Calculated properties

* wolframite-type ReMnO4: r2SCAN+U effective hole mass parallel to b 1.8 m_e, hole effective mass along a direction 17° from [10−1] 2.0 m_e, hole effective mass along a direction 21° from [101] 6.6 m_e
* MgBa2S2Br2 in I4/mmm: r2SCAN+rVV10 ab-plane hole mass 0.63 m_e
* TeSe5 in C2: r2SCAN+rVV10 m_h* (3° from c) 0.23 m_e, effective hole mass parallel to b 0.46 m_e, effective mass of holes at 3° to the bc-plane normal 0.61 m_e
* C9H12ClN3O3Zn in P-1: r2SCAN+rVV10 effective mass of holes at 10° to the b-axis 2.9 m_e, hole effective mass at 8 degrees from the direction perpendicular to the ab plane 11 m_e, effective mass of holes at 8° to the bc-plane normal 43 m_e
* HgMg3O4 in Pmn21: DFT-r2SCAN effective mass of holes in the c direction 0.76 m_e, hole effective mass along the a axis 6.6 m_e, effective hole mass parallel to b 23 m_e
* melanothallite (Cu2OCl2): DFT-r2SCAN effective mass of holes in the c direction 3.7 m_e, effective hole mass parallel to b 4.8 m_e, hole effective mass along the a axis 11 m_e
* NbTiYO6 in P-31c: DFT-r2SCAN ab-plane hole mass 4.0 m_e, effective mass of holes in the c direction 1.7 m_e
* K3At2Cl in P-3m1: r2SCAN+rVV10 ab-plane hole mass 1.4 m_e